Simulation summary

Crystal  Symmetry  System  Functional  Remark  Result
Cu  Fm-3m, no. 225  La on Cu's site at the top of the slip by 1/6[11-2] on (111)  r2SCAN meta-GGA  -  Bader charge on La at the site closest to the fault plane 1.12 e; nearest-neighbor distance of La on the site nearest the fault plane 2.661 Å; QTAIM charge of La at a site remote from the fault 1.09 e; nearest-neighbor distance of La far from the fault 2.685 Å; defect relaxation volume away from the fault, in the bulk-like region 22.4 Å³
La interstitial in a-LaAlO3  -  in the +3 charge state, mean over the most stable site of each cell  r2SCAN meta-GGA  a learned potential made the glass  atoms-in-molecules (AIM) charge on La 2.13 e; spin moment of the whole cell (N↑ − N↓) 0 μB